We ran RPBE//rev-vdW-DF2 on the decomposition of chemisorbed or physisorbed SiHF₃ to surface-bound SiF₃ and H on Ni/Si-terminated NiSi(111) and found that its activation barrier from the adsorbed reactant is 0.57 eV and its energy of the transition state relative to the gas-phase reactant is 0.66 eV.

When the dissociation of adsorbed CF₃C(O)CC(CF)O into adsorbed CF₂C(O)CC(CF)O and F on Cu(111) is calculated with RPBE//rev-vdW-DF2, the activation barrier from the adsorbed reactant is 0.93 eV.

When the reaction SiCl2I2* → SiClI2* + Cl* on Si-terminated C54-TiSi2(111) is calculated with rev-vdW-DF2 (remark: this method missed its lab check), the activation barrier from the adsorbed reactant is 0.73 eV and the energy of the transition state relative to the gas-phase reactant is 0.12 eV.

We ran optB88-vdW//rev-vdW-DF2 on the reaction HMe-amd* → Me-amd* + H* on Rh(111) (HMe-amd: N,N'-dimethylacetamidine, Me-amd: N,N'-dimethylacetamidinate) (remark: the same calculation in rev-vdW-DF2 missed its lab check) and found that its activation barrier from the adsorbed reactant is 0.71 eV and its energy of the transition state relative to the gas-phase reactant is -1.32 eV.

We ran rev-vdW-DF2 on the reaction cyclo[CH(SiH2)CHCHCHCH]* → cyclo[CH(SiH)CHCHCHCH]* + H* on Ni-terminated δ-Ni2Si(100) (axes b < a < c) (remark: this method missed its lab check) and found that its activation barrier from the adsorbed reactant is 0.24 eV.

When the dissociation of adsorbed CH₃Cl into adsorbed CH₃ and Cl on Co(0001) is calculated with optB88-vdW//rev-vdW-DF2 (remark: the same calculation in rev-vdW-DF2 missed its lab check), the activation barrier from the adsorbed reactant is 0.49 eV and the energy of the transition state relative to the gas-phase reactant is -0.02 eV.

When BO_ads → B_ads + O_ads on θ-CuAl₂(001), Al-terminated is calculated with RPBE//rev-vdW-DF2, the activation barrier from the adsorbed reactant is 0.78 eV.

When the reaction Ru(CH3NC(CH3)NCH2)* → Ru* + CH3NC(CH3)NCH2* on Ru(10-11) is calculated with rev-vdW-DF2 (remark: this method missed its lab check; an earlier saddle may be higher), the activation barrier from the adsorbed reactant is 0.45 eV.

When the reaction SiH2Br* → SiHBr* + H* on Mo(321) is calculated with r²SCAN+rVV10//rev-vdW-DF2 (remark: the same calculation in rev-vdW-DF2 missed its lab check; the saddle has no imaginary mode on a rigid slab), the activation barrier from the adsorbed reactant is 0.00 eV.

When H loss from cyclic C(CH₂CH₃)CH₂CH₂CH₂CH₂* to cyclic C(CH₂CH₃)CH₂CH₂CH₂CH* and adsorbed H on Al-terminated RuAl(100) is calculated with r²SCAN+rVV10//rev-vdW-DF2 (remark: the same calculation in rev-vdW-DF2 missed its lab check), the activation barrier from the adsorbed reactant is 1.20 eV.

We ran r²SCAN+rVV10//rev-vdW-DF2 on SiBr₃I* → SiBr₂I* + Br* on the Si-terminated tetragonal WSi₂(112) surface (remark: the same calculation in rev-vdW-DF2 missed its lab check; an adsorbate has partly split; the barrier may be far too high, as the path may not begin at the reactant's lowest pose; the saddle is mainly another motion than the bond's breaking) and found that its activation barrier from the adsorbed reactant is 0.72 eV.

When SiF₂_ads → SiF_ads + F_ads on silicon-terminated Mo₃Si(110) is calculated with RPBE//rev-vdW-DF2, the activation barrier from the adsorbed reactant is 0.65 eV and the energy of the transition state relative to the gas-phase reactant is -0.90 eV.

When the reaction PFO* → PF* + O* on Ir(111) is calculated with RPBE//rev-vdW-DF2, the activation barrier from the adsorbed reactant is 1.69 eV.

We ran r²SCAN+rVV10//rev-vdW-DF2 on the splitting of adsorbed Al(CH₃CH(CH₂)CH₃)2I into surface-bound Al(CH₃CH(CH₂)CH₃)2 and one iodine adatom on the aluminum-terminated (110) face of Al₃Ta (remark: the same calculation in rev-vdW-DF2 missed its lab check; a lower path, on which other bonds change too, may exist) and found that its activation barrier from the adsorbed reactant is 0.81 eV and its energy of the transition state relative to the gas-phase reactant is -1.03 eV.

When the reaction C2H6* → 2 CH3* on Al/Sc-terminated Al3Sc(111) is calculated with RPBE//rev-vdW-DF2 (remark: the reactant is unbound in this method, so this means little), the activation barrier from the adsorbed reactant is 2.65 eV.

When the reaction Ti(cyclo[CCHCHCHCH])Cl3* → TiCl3* + cyclo[CCHCHCHCH]* on Si-terminated TiSi(210) (axes b < c < a) is calculated with r²SCAN+rVV10//rev-vdW-DF2 (remark: the same calculation in rev-vdW-DF2 missed its lab check; a bond is so stretched that an adsorbate may be little more than its pieces), the activation barrier from the adsorbed reactant is 0.18 eV.

When the reaction Al(C2H5)(dmap)* → Al(dmap)* + C2H5* on Al/Ni-terminated NiAl(110) (dmap: 1-dimethylamino-2-propoxide) is calculated with r²SCAN+rVV10//rev-vdW-DF2 (remark: the same calculation in rev-vdW-DF2 missed its lab check), the activation barrier from the adsorbed reactant is 1.02 eV.

We ran rev-vdW-DF2 on the dissociation step Mo(NH₂)(HI)(ad) → Mo(NH₂)(ad) + HI(ad) on β-Mo₂N(001) with mixed Mo/N termination (remark: this method missed its lab check) and found that its activation barrier from the adsorbed reactant is 0.35 eV.

When the reaction SiI2OC(CH3)(CHC(CH3)(O))* → acac* + SiI2* on Si-terminated CoSi2(111) (acac: acetylacetonate) is calculated with RPBE//rev-vdW-DF2, the activation barrier from the adsorbed reactant is 0.32 eV.

When the dissociation of adsorbed SiCl₃CH₃ into adsorbed CH₃ and SiCl₃ on the Si-terminated TaSi₂(101̄2) surface is calculated with r²SCAN+rVV10//rev-vdW-DF2 (remark: the same calculation in rev-vdW-DF2 missed its lab check), the activation barrier from the adsorbed reactant is 1.74 eV and the energy of the transition state relative to the gas-phase reactant is 1.30 eV.

We ran optB88-vdW//rev-vdW-DF2 on the decomposition of chemisorbed or physisorbed CH₄ to surface-bound CH₃ and H on Hf/N-terminated HfN(100) (remark: the same calculation in rev-vdW-DF2 missed its lab check; the program warned about an electronic state) and found that its activation barrier from the adsorbed reactant is 1.30 eV.

When the decomposition of chemisorbed or physisorbed CH₃ to surface-bound CH₂ and H on Al/Co-terminated CoAl(110) is calculated with RPBE//rev-vdW-DF2, the activation barrier from the adsorbed reactant is 0.44 eV.

When the reaction CpH* → (Cp)* + H* on Sc/Si-terminated ScSi(010) (axes c < a < b) is calculated with RPBE//rev-vdW-DF2, the activation barrier from the adsorbed reactant is 0.13 eV and the energy of the transition state relative to the gas-phase reactant is -0.18 eV.

When SiF₃I(ads) → SiF₃(ads) + I(ads) on Si-terminated PtSi(011) (axes b < a < c) is calculated with optB88-vdW//rev-vdW-DF2 (remark: the same calculation in rev-vdW-DF2 missed its lab check), the activation barrier from the adsorbed reactant is 0.34 eV and the energy of the transition state relative to the gas-phase reactant is -0.11 eV.

When scission of chemisorbed CH₃CCC(CH₃)O into adsorbed CH₃C(O)CCCH₂ and adsorbed H on CsCl-type RuSi(110) with Ru/Si termination is calculated with optB88-vdW//rev-vdW-DF2 (remark: the same calculation in rev-vdW-DF2 missed its lab check), the activation barrier from the adsorbed reactant is 0.92 eV and the energy of the transition state relative to the gas-phase reactant is -1.70 eV.

When splitting of CH₃CH(CH₃)NCHCO* into co-products CH₃CH(CH₃)NCH* and CO* on the (111) face of nickel is calculated with RPBE//rev-vdW-DF2, the activation barrier from the adsorbed reactant is 0.37 eV.

When the reaction CHNH* → CH* + NH* on Si/Ti-terminated Ti5Si3(0001) is calculated with optB88-vdW//rev-vdW-DF2 (remark: the same calculation in rev-vdW-DF2 missed its lab check; the program warned about an electronic state; its magnetic state may differ from rev-vdW-DF2's), the activation barrier from the adsorbed reactant is 0.97 eV.

When CH₃NC(CH₂)NCH₃* decomposition to CH₃NCCH₂* + CH₃N* on an Si-terminated IrSi(011) slab with axes labelled so that b < a < c is calculated with RPBE//rev-vdW-DF2, the activation barrier from the adsorbed reactant is 1.15 eV.

When SiClF* → SiCl* + F* on the Si-terminated tetragonal MoSi₂(112) surface is calculated with r²SCAN+rVV10//rev-vdW-DF2 (remark: the same calculation in rev-vdW-DF2 missed its lab check; the saddle has no imaginary mode on a rigid slab; the surface itself rearranges), the activation barrier from the adsorbed reactant is 0.73 eV.

We ran optB88-vdW//rev-vdW-DF2 on the decomposition of chemisorbed or physisorbed AlH₃F to surface-bound AlH₂F and H on Al/Ir-terminated IrAl(110) (remark: the same calculation in rev-vdW-DF2 missed its lab check; the barrier may be too low, as DFT didn't follow the whole path) and found that its activation barrier from the adsorbed reactant is 0.21 eV.